At the r²SCAN+SOC level, a neutral vacancy on the N sublattice in hexagonal Ti4SbN2S in P-6m2, #187 (32-atom host supercell, chemical potentials taken from the elemental phases) shows a formation energy of 4.26 eV.
At the GGA-PBEsol level, a neutral vacancy on the In sublattice (site 1 of 2) in rhombohedral NaIn2BiI6 in R3, #146 (30-atom host supercell, chemical potentials taken from the elemental phases) shows a formation energy of 0.93 eV.
At the r²SCAN+SOC level, neutral S on the Al site in orthorhombic Zr3AlS in Cmcm, #63 (30-atom host supercell, chemical potentials taken from the elemental phases) shows a formation energy of -1.67 eV.
At the r²SCAN level, neutral Zn on the Ta site in tetragonal Ta2MoZn in P4/mmm, #123 (32-atom host supercell, chemical potentials taken from the elemental phases) shows a formation energy of 1.12 eV.
At the BEEF-vdW level, a neutral Pt vacancy (site 1 of 4) in Mn2Pt9Pd in P4/mmm (48-atom cell, from the pure elements) (remark: doubtful: it includes the strain energy of another functional's geometry) shows a formation energy of 1.16 eV.
At the r²SCAN+D3(BJ) level, a neutral H interstitial defect in orthorhombic BiSF in Pnma, #62 (24-atom host supercell, chemical potentials taken from the elemental phases) shows a formation energy of 1.56 eV.
At the r²SCAN level, a neutral O vacancy in SnB2TiO6 in R-3 (40-atom cell, from the pure elements) (remark: doubtful) shows a formation energy of 5.75 eV.
At the SevenNet-l3i5 (machine-learned potential) level, a neutral Hf vacancy in HfTaFe4 in F-43m (24-atom cell, from the pure elements) shows a formation energy of 3.13 eV.
At the HSE level, a neutral vacancy on the As sublattice (site 1 of 2) in monoclinic Al3P2As in Pm, #6 (48-atom host supercell, chemical potentials taken from the elemental phases) (remark: doubtful: it includes the strain energy of another functional's geometry) shows a formation energy of 4.41 eV.
At the r²SCAN+rVV10 level, a neutral vacancy on the vanadium sublattice (8-fold site) in hexagonal V5P3N in P63/mcm, #193 (36-atom host supercell, chemical potentials taken from the elemental phases) shows a formation energy of 0.65 eV.
At the GGA-PBEsol level, neutral Mn on the Co site (site 4 of 5) in monoclinic Mn2FeCo5B4 in Cm, #8 (36-atom host supercell, chemical potentials taken from the elemental phases) shows a formation energy of -0.17 eV.
According to GGA-PBEsol, a neutral vacancy on the Rh sublattice in tetragonal Ti4RhPd in P4/mmm, #123 (54-atom host supercell, chemical potentials taken from the elemental phases) has a formation energy of 2.69 eV.